First-principles data

Within r²SCAN, an In atom (bonded to 6 O; 3.77 Å from the defect) at an O vacancy (charge 0; the missing O was bonded to 2 In and 1 Ga; nearest metals Ga at 1.6 Å, In at 2.0 Å, In at 2.6 Å, In at 3.1 Å and In at 3.4 Å) in non-crystalline In-Ga oxide of metal composition In:Ga = 2:1 (remark: not checked against measurements; a learned potential made the glass; with the core hole its sign may differ) is found to have an In 1s binding energy shift without final-state effects, relative to the In average in the defect-free film of -0.14 eV and a ΔEB(In 1s, initial state) with respect to the same site in the defect-free cell of 0.02 eV.

An In atom (bonded to 5 O; 3.37 Å from the defect) at interstitial H (charge +1; as a hydroxyl; nearest metals Zn at 2.5 Å, Zn at 2.5 Å, Zn at 2.7 Å, Zn at 2.7 Å and In at 2.8 Å) in amorphous In-Zn oxide (In:Zn = 1:2) was studied in r²SCAN (remark: not checked against measurements; a learned potential made the glass; without the cell's charged background, about 0.2 eV higher per unit of positive charge; with the core hole its sign may differ), where its In 1s binding energy shift without final-state effects, relative to the In average in the defect-free film equals 0.27 eV and its ΔEB(In 1s, initial state) with respect to the same site in the defect-free cell equals 0.04 eV.

Within r²SCAN, an In atom (bonded to 5 O; 2.71 Å from the defect) at interstitial H (charge +1; as a hydroxyl; nearest metals Zn at 2.3 Å, In at 2.5 Å, In at 2.5 Å, In at 2.7 Å and In at 2.8 Å) in amorphous In-Zn oxide (In:Zn = 1:3) (remark: not checked against measurements; a learned potential made the glass; without the cell's charged background, about 0.2 eV higher per unit of positive charge; with the core hole its sign may differ) is found to have an In 1s binding energy shift without final-state effects, relative to the In average in the defect-free film of -0.15 eV and a ΔEB(In 1s, initial state) with respect to the same site in the defect-free cell of 0.39 eV.

An In atom (bonded to 5 O; 3.50 Å from the defect) at an O vacancy (charge 0; the missing O was bonded to 3 In and 1 Ga; nearest metals Ga at 1.6 Å, In at 2.0 Å, In at 2.3 Å, In at 2.7 Å and Ga at 3.4 Å) in non-crystalline In-Ga oxide of metal composition In:Ga = 3:1 was studied in r²SCAN (remark: not checked against measurements; a learned potential made the glass; it may ionize in a larger cell; with the core hole its sign may differ), where its In 1s binding energy shift without final-state effects, relative to the In average in the defect-free film equals 0.01 eV and its ΔEB(In 1s, initial state) with respect to the same site in the defect-free cell equals 0.03 eV.

Within r²SCAN, an In atom (bonded to 5 O; 3.88 Å from the defect) at an O vacancy (charge 0; the missing O was bonded to 2 Ga and 1 Zn; nearest metals Zn at 1.6 Å, Ga at 1.7 Å, Ga at 2.3 Å, Ga at 2.8 Å and Zn at 3.7 Å) in non-crystalline In–Ga–Zn oxide with [In]:[Ga]:[Zn] = 1:2:1 (remark: not checked against measurements; a learned potential made the glass; with the core hole its sign may differ) is found to have an In 1s binding energy shift without final-state effects, relative to the In average in the defect-free film of -0.01 eV and a ΔEB(In 1s, initial state) with respect to the same site in the defect-free cell of -0.12 eV.

An In atom (bonded to 6 O; 3.78 Å from the defect) at an O vacancy holding one H (charge -1; as H on metal; the missing O was bonded to 1 In, 1 Ga and 2 Zn; nearest metals In at 2.0 Å, Zn at 2.0 Å, Zn at 2.1 Å, Ga at 2.2 Å and Zn at 3.4 Å) in amorphous In-Ga-Zn oxide (In:Ga:Zn = 1:1:2) was studied in r²SCAN (remark: not checked against measurements; a learned potential made the glass; metals trap two of the electrons, and in HSE06 such forms are almost never as stable as charge +1; without the cell's charged background, about 0.2 eV higher per unit of positive charge; with the core hole its sign may differ), where its In 1s binding energy shift without final-state effects, relative to the In average in the defect-free film equals -0.47 eV and its ΔEB(In 1s, initial state) with respect to the same site in the defect-free cell equals -0.32 eV.

An In atom (bonded to 6 O; to 5 O without the defect; 3.08 Å from the defect) at interstitial H (charge -1; as a hydroxyl; nearest metals Ga at 2.3 Å, Ga at 2.5 Å, In at 2.5 Å, Ga at 2.9 Å and In at 3.0 Å) in non-crystalline In-Ga oxide of metal composition In:Ga = 1:2 was studied in r²SCAN (remark: not checked against measurements; a learned potential made the glass; metals trap two of the electrons, and in HSE06 such forms are almost never as stable as charge +1; includes a lasting rearrangement of the glass; without the cell's charged background, about 0.2 eV higher per unit of positive charge; with the core hole its sign may differ), where its In 1s binding energy shift without final-state effects, relative to the In average in the defect-free film equals 0.43 eV and its ΔEB(In 1s, initial state) with respect to the same site in the defect-free cell equals 0.70 eV.

An In atom (bonded to 6 O; 3.93 Å from the defect) at an O vacancy holding one H (charge -1; as H on metal; the missing O was bonded to 2 In and 2 Zn; nearest metals Zn at 1.9 Å, In at 2.2 Å, In at 2.3 Å, Zn at 2.3 Å and Zn at 3.0 Å) in non-crystalline In–Ga–Zn oxide with [In]:[Ga]:[Zn] = 3:1:1 was studied in r²SCAN (remark: not checked against measurements; a learned potential made the glass; it may ionize in a larger cell; metals trap two of the electrons, and in HSE06 such forms are almost never as stable as charge +1; without the cell's charged background, about 0.2 eV higher per unit of positive charge; with the core hole its sign may differ), where its In 1s binding energy shift without final-state effects, relative to the In average in the defect-free film equals -0.09 eV and its ΔEB(In 1s, initial state) with respect to the same site in the defect-free cell equals 0.00 eV.

An In atom (bonded to 5 O; 3.20 Å from the defect) at interstitial H (charge -1; as H on metal; nearest metals In at 1.8 Å, In at 2.0 Å, Zn at 2.4 Å, Zn at 2.7 Å and In at 3.2 Å) in non-crystalline In–Ga–Zn oxide with [In]:[Ga]:[Zn] = 2:1:2 was studied in r²SCAN (remark: not checked against measurements; a learned potential made the glass; usually not the lowest form at this charge; without the cell's charged background, about 0.2 eV higher per unit of positive charge; with the core hole its sign may differ), where its In 1s binding energy shift without final-state effects, relative to the In average in the defect-free film equals 0.10 eV and its ΔEB(In 1s, initial state) with respect to the same site in the defect-free cell equals -0.17 eV.

An In atom (bonded to 6 O; 3.87 Å from the defect) at an O vacancy with one H 4.1 Å away (charge -1; as H on metal; the missing O was bonded to 2 In and 2 Zn; the metals nearest to the vacant site are Zn at 1.6 Å, In at 1.8 Å, In at 2.5 Å, In at 3.1 Å and Zn at 3.3 Å) in amorphous In-Zn oxide (In:Zn = 1:1) was studied in r²SCAN (remark: not checked against measurements; a learned potential made the glass; metals trap two of the electrons, and in HSE06 such forms are almost never as stable as charge +1; without the cell's charged background, about 0.2 eV higher per unit of positive charge; with the core hole its sign may differ), where its In 1s binding energy shift without final-state effects, relative to the In average in the defect-free film equals 0.06 eV and its ΔEB(In 1s, initial state) with respect to the same site in the defect-free cell equals 0.00 eV.

An In atom (bonded to 5 O; 2.00 Å from the defect) at an O vacancy (charge 0; the missing O was bonded to 3 In; nearest metals In at 1.6 Å, In at 1.7 Å, In at 2.0 Å and In at 3.8 Å) in non-crystalline In-Zn oxide of metal composition In:Zn = 5:1 was studied in r²SCAN (remark: not checked against measurements; a learned potential made the glass; with the core hole its sign may differ), where its In 1s binding energy shift without final-state effects, relative to the In average in the defect-free film equals 0.39 eV and its ΔEB(In 1s, initial state) with respect to the same site in the defect-free cell equals 0.19 eV.

Within r²SCAN, an In atom (neighbours O at 2.07, 2.09, 2.15, 2.17 and 2.24 Å; nearest metal Ga at 3.14 Å; 3.64 Å from the defect) at an O vacancy (charge +2; the missing O was bonded to 2 Ga and 1 Zn; nearest metals Ga at 1.8 Å, Zn at 1.9 Å, Ga at 2.7 Å, Ga at 2.7 Å and Ga at 3.4 Å) in amorphous In-Ga-Zn oxide (In:Ga:Zn = 2:1:1) (remark: not checked against measurements; a learned potential made the glass; without the cell's charged background, about 0.2 eV higher per unit of positive charge; with the core hole its sign may differ) is found to have an In 1s binding energy shift without final-state effects, relative to the In average in the defect-free film of 0.22 eV and a ΔEB(In 1s, initial state) with respect to the same site in the defect-free cell of 0.51 eV.

An In atom (bonded to 6 O; 2.68 Å from the defect) at interstitial H (charge +1; as a hydroxyl; nearest metals Zn at 2.6 Å, In at 2.6 Å, In at 2.7 Å, In at 2.7 Å and In at 2.8 Å) in non-crystalline In–Ga–Zn oxide with [In]:[Ga]:[Zn] = 5:1:3 was studied in r²SCAN (remark: not checked against measurements; a learned potential made the glass; without the cell's charged background, about 0.2 eV higher per unit of positive charge; with the core hole its sign may differ), where its In 1s binding energy shift without final-state effects, relative to the In average in the defect-free film equals 0.36 eV and its ΔEB(In 1s, initial state) with respect to the same site in the defect-free cell equals 0.23 eV.

An In atom (bonded to 6 O; 2.70 Å from the defect) at an O vacancy holding two H (charge +2; as one H on metal and a hydroxyl; the missing O was bonded to 2 Ga and 1 Zn; nearest metals Ga at 1.8 Å, Zn at 1.9 Å, Ga at 2.8 Å, Ga at 3.2 Å and In at 3.5 Å) in non-crystalline In–Ga–Zn oxide with [In]:[Ga]:[Zn] = 10:1:1 was studied in r²SCAN (remark: not checked against measurements; a learned potential made the glass; without the cell's charged background, about 0.2 eV higher per unit of positive charge; with the core hole its sign may differ), where its In 1s binding energy shift without final-state effects, relative to the In average in the defect-free film equals -0.05 eV and its ΔEB(In 1s, initial state) with respect to the same site in the defect-free cell equals 0.20 eV.

Within r²SCAN, an In atom (bonded to 5 O; 2.55 Å from the defect) at interstitial H (charge +1; as a hydroxyl; nearest metals Zn at 2.4 Å, In at 2.5 Å, In at 2.6 Å, In at 2.7 Å and In at 3.0 Å) in amorphous In-Ga-Zn oxide (In:Ga:Zn = 5:1:6) (remark: not checked against measurements; a learned potential made the glass; the structure isn't a minimum in HSE06; without the cell's charged background, about 0.2 eV higher per unit of positive charge; with the core hole its sign may differ) is found to have an In 1s binding energy shift without final-state effects, relative to the In average in the defect-free film of -0.18 eV and a ΔEB(In 1s, initial state) with respect to the same site in the defect-free cell of 0.13 eV.

An In atom (bonded to 6 O; 2.80 Å from the defect) at an O vacancy holding two H (charge 0; as two H on metals; the missing O was bonded to 3 In and 1 Zn; nearest metals In at 2.0 Å, Zn at 2.3 Å, In at 2.5 Å, In at 2.5 Å and Zn at 2.6 Å) in non-crystalline In–Ga–Zn oxide with [In]:[Ga]:[Zn] = 2:1:3 was studied in r²SCAN (remark: not checked against measurements; a learned potential made the glass; with the core hole its sign may differ), where its In 1s binding energy shift without final-state effects, relative to the In average in the defect-free film equals 0.13 eV and its ΔEB(In 1s, initial state) with respect to the same site in the defect-free cell equals 0.01 eV.

An In atom (neighbours O at 2.12, 2.20, 2.22, 2.26 and 2.44 Å; H at 1.81 Å; nearest metal Zn at 3.19 Å; 1.8 Å from the defect) at interstitial H (charge -1; as H on metal; nearest metals In at 1.8 Å, Zn at 2.2 Å, Zn at 2.5 Å, In at 2.7 Å and In at 3.0 Å) in amorphous In-Zn oxide (In:Zn = 2:1) was studied in r²SCAN (remark: not checked against measurements; a learned potential made the glass; usually not the lowest form at this charge; includes a lasting rearrangement of the glass; without the cell's charged background, about 0.2 eV higher per unit of positive charge; with the core hole its sign may differ), where its In 1s binding energy shift without final-state effects, relative to the In average in the defect-free film equals -0.03 eV and its ΔEB(In 1s, initial state) with respect to the same site in the defect-free cell equals -0.14 eV.

An In atom (bonded to 6 O; 3.52 Å from the defect) at interstitial H (charge +1; as a hydroxyl; nearest metals Zn at 2.4 Å, In at 2.6 Å, Zn at 2.8 Å, Ga at 3.2 Å and Ga at 3.4 Å) in non-crystalline In–Ga–Zn oxide with [In]:[Ga]:[Zn] = 3:2:1 was studied in r²SCAN (remark: not checked against measurements; a learned potential made the glass; without the cell's charged background, about 0.2 eV higher per unit of positive charge; with the core hole its sign may differ), where its In 1s binding energy shift without final-state effects, relative to the In average in the defect-free film equals -0.08 eV and its ΔEB(In 1s, initial state) with respect to the same site in the defect-free cell equals -0.08 eV.

An In atom (bonded to 6 O; to 5 O without the defect; 3.83 Å from the defect) at an O vacancy (charge +2; the missing O was bonded to 1 In and 2 Ga; nearest metals In at 2.0 Å, Ga at 2.3 Å, Ga at 2.5 Å, Ga at 3.5 Å and Ga at 3.7 Å) in non-crystalline In–Ga–Zn oxide with [In]:[Ga]:[Zn] = 2:3:1 was studied in r²SCAN (remark: not checked against measurements; a learned potential made the glass; includes a lasting rearrangement of the glass; without the cell's charged background, about 0.2 eV higher per unit of positive charge; with the core hole its sign may differ), where its In 1s binding energy shift without final-state effects, relative to the In average in the defect-free film equals -0.02 eV and its ΔEB(In 1s, initial state) with respect to the same site in the defect-free cell equals -0.01 eV.

An In atom (with a share of the trapped electrons; neighbours O at 2.23, 2.24, 2.25, 2.25 and 2.46 Å; nearest metal Ga at 2.57 Å; 3.62 Å from the defect) at interstitial H (charge -1; as a hydroxyl; nearest metals Ga at 2.3 Å, Zn at 2.4 Å, Zn at 2.7 Å, In at 2.8 Å and Ga at 2.8 Å) in non-crystalline In–Ga–Zn oxide with [In]:[Ga]:[Zn] = 1:3:2 was studied in r²SCAN (remark: not checked against measurements; a learned potential made the glass; metals trap two of the electrons, and in HSE06 such forms are almost never as stable as charge +1; includes a lasting rearrangement of the glass; without the cell's charged background, about 0.2 eV higher per unit of positive charge; with the core hole its sign may differ), where its In 1s binding energy shift without final-state effects, relative to the In average in the defect-free film equals 0.41 eV and its ΔEB(In 1s, initial state) with respect to the same site in the defect-free cell equals 0.30 eV.

Within r²SCAN, an In atom (bonded to 5 O; 3.79 Å from the defect) at interstitial H (charge -1; as a hydroxyl; nearest metals Zn at 2.4 Å, Zn at 2.6 Å, Zn at 2.7 Å, Zn at 2.9 Å and Zn at 3.0 Å) in non-crystalline In-Zn oxide of metal composition In:Zn = 1:5 (remark: not checked against measurements; a learned potential made the glass; it may ionize in a larger cell; metals trap two of the electrons, and in HSE06 such forms are almost never as stable as charge +1; without the cell's charged background, about 0.2 eV higher per unit of positive charge; with the core hole its sign may differ) is found to have an In 1s binding energy shift without final-state effects, relative to the In average in the defect-free film of 0.07 eV and a ΔEB(In 1s, initial state) with respect to the same site in the defect-free cell of 0.03 eV.

Within r²SCAN, an In atom (bonded to 5 O; 3.35 Å from the defect) at an O vacancy holding one H (charge -1; as H on metal; the missing O was bonded to 1 Ga and 3 Zn; nearest metals Zn at 1.6 Å, Zn at 1.8 Å, Ga at 1.9 Å, Zn at 2.0 Å and In at 3.4 Å) in InGaZnO4 in the amorphous phase (remark: not checked against measurements; a learned potential made the glass; metals trap two of the electrons, and in HSE06 such forms are almost never as stable as charge +1; without the cell's charged background, about 0.2 eV higher per unit of positive charge; with the core hole its sign may differ) is found to have an In 1s binding energy shift without final-state effects, relative to the In average in the defect-free film of -0.12 eV and a ΔEB(In 1s, initial state) with respect to the same site in the defect-free cell of 0.03 eV.

An In atom (bonded to 4 O; 3.06 Å from the defect) at an O vacancy holding one H (charge -1; as H on metal; the missing O was bonded to 4 Zn; nearest metals Zn at 1.6 Å, Zn at 1.8 Å, Zn at 1.8 Å, Zn at 2.3 Å and Zn at 3.1 Å) in amorphous In-Ga-Zn oxide (In:Ga:Zn = 1:3:6) was studied in r²SCAN (remark: not checked against measurements; a learned potential made the glass; metals trap two of the electrons, and in HSE06 such forms are almost never as stable as charge +1; without the cell's charged background, about 0.2 eV higher per unit of positive charge; with the core hole its sign may differ), where its In 1s binding energy shift without final-state effects, relative to the In average in the defect-free film equals 0.21 eV and its ΔEB(In 1s, initial state) with respect to the same site in the defect-free cell equals -0.07 eV.

Within r²SCAN, an In atom (bonded to 5 O; to 6 O without the defect; 2.29 Å from the defect) at an O vacancy (charge +2; the missing O was bonded to 3 In and 2 Zn; nearest metals In at 2.3 Å, Zn at 2.5 Å, In at 2.5 Å, Zn at 2.5 Å and In at 2.6 Å) in non-crystalline In–Ga–Zn oxide with [In]:[Ga]:[Zn] = 4:1:1 (remark: not checked against measurements; a learned potential made the glass; includes a lasting rearrangement of the glass; without the cell's charged background, about 0.2 eV higher per unit of positive charge; with the core hole its sign may differ) is found to have an In 1s binding energy shift without final-state effects, relative to the In average in the defect-free film of 0.09 eV and a ΔEB(In 1s, initial state) with respect to the same site in the defect-free cell of 0.41 eV.